Simulation summary

| Compound | Space group | Theory | Result |
|---|---|---|---|
| ST12 silicon | - | SCAN0 | median optical transition energy 4.585 eV |
| monoclinic In2AlGaO6 | Cm | rev-vdW-DF2 | median optical transition energy 8.304 eV; ΔE_mix vs. Cmc21 InGaO3 and Cmc21 InAlO3 2.052 meV/atom |
| rock-salt magnesium selenide | - | DFT-HSE06 | median optical transition energy 6.718 eV |
| tetragonal Mg2TeSO8 | P-4m2 | DFT-PBEsol | median optical transition energy 9.946 eV; ΔE_mix vs. F-43m MgSO4 and F-43m MgTeO4 14.09 meV/atom |
| cubic Ca6Si2NF | Fm-3m | DFT-PBEsol | median optical transition energy 1.920 eV |
| M'-type yttrium tantalate | - | DFT-PBEsol | median optical transition energy 8.474 eV |
| rhombohedral tin sesquioxide (Sn2O3) | R-3 | r²SCAN+rVV10 | median optical transition energy 6.355 eV |
| monoclinic Mg2SnGe3O6 | Cm | DFT-HSE06 | median optical transition energy 6.381 eV |